First-principles data

boron-doped silicon (4×10¹⁴ cm⁻³) at a strain of +0.32% / VASP (PBEsol) / E_B 36.0 meV / RMS radius 2.96 nm / carrier freeze-out temperature 62.0 K
CsGeF₃ (R3m) / r2SCAN+rVV10 / E_ST (hole) 0.92 eV / single-particle level of the hole polaron measured from the VBM 2.65 eV